Computed values

rev-vdW-DF2//r2SCAN+rVV10 run on hydroxylated monoclinic ZrO2(-111), with 4.5 bridging OH per nm², carrying the product of O-H* + Ru(PhEt)(Et-chd) → O-Ru(PhEt)(Et-chd·H)*, reaction Ru(PhEt)(Et-chd·H)* + H2 → Ru(Et-chd·H)(H2)* + PhEt (with further changes of bonds, with the co-reactant's H-H bond parted), slab cell with a surface area of 1.33 nm² (remark: not checked against measurements; a lower path may exist; an unconfirmed saddle; other bonds change too; the saddle may be that of another motion) finished: barrier height measured from the adsorbed state = 1.38 eV, energy of the transition state with respect to the separated reactants = 1.18 eV
optB88-vdW//r2SCAN+rVV10 run on product state of O-H* + Mo(PhEt)2 → O-Mo(PhEt)(PhEt·H)* on a-SiO2 at 4.1 OH nm⁻², reaction Mo(PhEt)(PhEt·H)* + H2 → MoH(PhEt)(PhEt·H)* + H* (with that H on an atom that held the fragment, and then MoC16H22 leaves to the gas), slab cell with a surface area of 1.45 nm² (remark: not checked against measurements; a lower path may exist; an approximate top, which may be no true saddle; one patch of a glass that a learned potential made; the precursor's own reaction is doubtful; the saddle covers only part of the step; the slab has a lower form) finished: barrier height measured from the adsorbed state = 0.95 eV, energy of the transition state with respect to the separated reactants = 0.85 eV
optB88-vdW//r2SCAN+rVV10 run on H-terminated Ge(100)-(2×1), one H per surface dimer atom, reaction Ge-H* + Ru(tmm)(CO)3 → Ge-Ru(CO)3(tmm·H)* (Ru(tmm)(CO)3 = tricarbonyl(trimethylenemethane)ruthenium), slab cell with a surface area of 1.28 nm² (remark: r2SCAN+rVV10 missed its lab check on barriers) finished: barrier height measured from the adsorbed state = 1.30 eV, energy of the transition state with respect to the separated reactants = 0.78 eV
HSE06-D3(BJ)//r2SCAN+rVV10 run on wurtzite CoO(0001) with 5.7 bridging OH per nm² (a model of cobalt's native oxide), carrying the product of O-H* + RuCpEt(CO)2 → O-RuEt(CO)2* + CpH, reaction RuEt(CO)2* + H2 → RuH(CO)2* + C2H6, slab cell with a surface area of 1.40 nm² (remark: not checked against measurements; a higher saddle may lie on the way) finished: barrier height measured from the adsorbed state = 0.51 eV, energy of the transition state with respect to the separated reactants = 0.38 eV
r2SCAN+rVV10 run on clean (100) surface of TiN, reaction [C6H6N]* + Ru(EtCp)(NC4H4) → EtCp* + [C6H6N]Ru(NC4H4) (Ru(EtCp)(NC4H4) = (ethylcyclopentadienyl)(pyrrolyl)ruthenium) at a full inhibitor layer of aniline (bound by aniline → C6H6N* + ½ H2; 4.5 per nm²), slab cell with a surface area of 1.78 nm² (remark: not checked against measurements; from a constrained structure, not a true saddle; its electronic state is in doubt) finished: barrier height measured from the adsorbed state = 6.53 eV
r2SCAN+rVV10 run on non-crystalline HfO2 with 6.7 surface OH groups per square nanometer, reaction C7H8N* + H* → toluidine at a full inhibitor layer of p-toluidine (bound by toluidine + OH* → C7H8N* + H2O; 4.2 per nm²), slab cell with a surface area of 1.19 nm² (remark: this method missed its lab check on layers' densities and losses; one patch of a glass that a learned potential made) finished: E_a = 0.66 eV, energy change of reaction, with the products still adsorbed = 0.32 eV, overall reaction energy to the desorbed, non-interacting products = 1.54 eV, reaction energy for desorption of the gaseous product = 1.22 eV
RPBE//r2SCAN+rVV10 run on clean C54-TiSi2(001) surface, reaction Ru(EtCp)(dmpd) → C14H19Ru* + H* (by C-H scission; Ru(EtCp)(dmpd) = (2,4-dimethylpentadienyl)(ethylcyclopentadienyl)ruthenium), slab cell with a surface area of 1.57 nm² (remark: r2SCAN+rVV10 missed its lab check on barriers; a higher saddle may lie on the way; the adsorbed molecule has a nearly broken bond; the slab has a lower form) finished: barrier height measured from the adsorbed state = 0.75 eV
optB88-vdW//r2SCAN+rVV10 run on bare c-TaN(100) (distorted), reaction Hf(OiPr)4 → C12H27HfO4* + H* (by C-H scission, with the H going to the surface's N; Hf(OiPr)4 = tetraisopropoxohafnium), slab cell with a surface area of 1.54 nm² (remark: r2SCAN+rVV10 missed its lab check on barriers; a structure isn't fully relaxed; its electronic state is in doubt; the ideal slab's distortion is peculiar to this cell) finished: barrier height measured from the adsorbed state = 1.43 eV, energy of the transition state with respect to the separated reactants = -3.07 eV
r2SCAN+rVV10 run on amorphous TiO2 with 4.1 OH per nm², carrying the product of O-H* + Ru(acac)3 → O-Ru(acac)2* + Hacac, reaction Ru(acac)2* + H2 → RuH(acac)* + Hacac, slab cell with a surface area of 1.46 nm² (remark: not checked against measurements; one patch of a glass that a learned potential made; the precursor's own reaction is doubtful; the saddle covers only part of the step) finished: barrier height measured from the adsorbed state = 1.46 eV, energy of the transition state with respect to the separated reactants = 1.32 eV
optB88-vdW//r2SCAN+rVV10 run on Si(100)-(2×1) surface with one OH and one H per dimer and all OH groups aligned on one side of the row, reaction O-H* + HfCp(NMe2)3 → O-Hf(NMe2)3* + CpH (HfCp(NMe2)3 = (cyclopentadienyl)tris(dimethylamido)hafnium), slab cell with a surface area of 1.18 nm² (remark: r2SCAN+rVV10 missed its lab check on barriers; a higher saddle may lie on the way; a lower path may exist) finished: barrier height measured from the adsorbed state = 0.93 eV, energy of the transition state with respect to the separated reactants = -0.21 eV
HSE06-D3(BJ)//r2SCAN+rVV10 run on amorphous Si3N4 with surface densities of 4.3 NH2 and 4.3 NH per nm², reaction N-H* + Ir(acac)3 → N-Ir(acac)2* + Hacac (Ir(acac)3 = tris(acetylacetonato)iridium), slab cell with a surface area of 2.33 nm² (remark: r2SCAN+rVV10 missed its lab check on barriers; its edge-sharing tetrahedra may be unusually reactive; one patch of a glass that a learned potential made; the slab has a lower form) finished: barrier height measured from the adsorbed state = 1.84 eV, energy of the transition state with respect to the separated reactants = 0.60 eV
rev-vdW-DF2//r2SCAN+rVV10 run on bare Co(0001), reaction Mo(NtBu)2(NMe2)2 → Mo(NtBu)(NMe2)2* + NtBu* (Mo(NtBu)2(NMe2)2 = bis(tert-butylimido)bis(dimethylamido)molybdenum), 1.47 nm² cell (remark: r2SCAN+rVV10 missed its lab check on barriers; a higher saddle may lie on the way) finished: barrier height measured from the adsorbed state = 0.11 eV, energy of the transition state with respect to the separated reactants = -2.08 eV
optB88-vdW//r2SCAN+rVV10 run on non-crystalline Al2O3 with 7.2 surface OH groups per square nanometer, reaction O-H* + AsH3 → O-AsH2* + H2 (with that O pulled off the surface in the product's settled form, so that the unit has no bond to the surface), slab cell with a surface area of 1.11 nm² (remark: r2SCAN+rVV10 missed its lab check on barriers; a lower path may exist; one patch of a glass that a learned potential made; the slab has a lower form) finished: barrier height measured from the adsorbed state = 1.82 eV, energy of the transition state with respect to the separated reactants = 1.39 eV
optB88-vdW//r2SCAN+rVV10 run on W(110) surface covered by half a monolayer of oxygen on triply coordinated sites in a (2×1) pattern, reaction Ru(EtCp)2 → Ru(EtCp)* + EtCp* (Ru(EtCp)2 = bis(ethylcyclopentadienyl)ruthenium), slab cell with a surface area of 1.13 nm² (remark: r2SCAN+rVV10 missed its lab check on barriers; the saddle covers only part of the step) finished: barrier height measured from the adsorbed state = 1.24 eV, energy of the transition state with respect to the separated reactants = 0.17 eV
HSE06-D3(BJ)//r2SCAN+rVV10 run on amorphous WO3 with 4.1 OH per nm² (a model of tungsten's native oxide), carrying the product of O-H* + Ru(C6H6)(chd) → O-Ru(C6H6)(chd·H)*, reaction Ru(C6H6)(chd·H)* + H2 → RuH(C6H6)* + chd·H2, slab cell with a surface area of 1.46 nm² (remark: not checked against measurements; a lower path may exist; one patch of a glass that a learned potential made) finished: barrier height measured from the adsorbed state = 0.50 eV, energy of the transition state with respect to the separated reactants = 0.39 eV
HSE06-D3(BJ)//r2SCAN+rVV10 run on Mo native oxide, modeled as a-MoO3 with 4.1 OH/nm², reaction O-H* + Mo(C6H6)2 → O-Mo(C6H6)(C6H6·H)*, slab cell with a surface area of 1.46 nm² (remark: r2SCAN+rVV10 missed its lab check on barriers; a higher saddle may lie on the way; a lower path may exist; a structure isn't fully relaxed; an unconfirmed saddle; one patch of a glass that a learned potential made) finished: barrier height measured from the adsorbed state = 1.47 eV, energy of the transition state with respect to the separated reactants = -0.77 eV